HSE06 gives Rh on Hf's site in HfZrO4 (Pc) (an ordered alloy, in its lowest form at each charge) (remark: not checked against measurements) a (+/0) charge transition level above the VBM of 1.10 eV, a dε(+1/0)/dP, referenced to the VBM of -10 meV/GPa and a pressure dependence of the (+1/0) level depth below E_C, d(E_C − E_T)/dP of 21 meV/GPa.